Computed values

At the PBEsol ΔSCF on r2SCAN+rVV10 geometries level, a surface Hf atom (bonded to 5 O, and to F of the adsorbate; 0.9 Å below the adsorbate-free surface's top heavy atom) beside intact adsorbed WF6 on clean m-HfO2(001) (adsorbate coverage of 0.95 per nm²) (remark: its lab check passed, but had no case like this; the surface is metastable, as it has a lower form; at best metastable, as a reacted form is lower; a bond of the surface opens; less sure for a transition metal in a compound) shows a Hf 4f7/2 CLS relative to the substrate component of 0.14 eV.